Within DFT-r2SCAN, Si(Al) (site 1 of 2) in Al2Ru4NbTi (space group P4/mmm, no. 123) (1 in 8) is found to have an electronic DOS in a window of about ±0.4 eV centered on the Fermi energy of 0.533 states/eV per atom.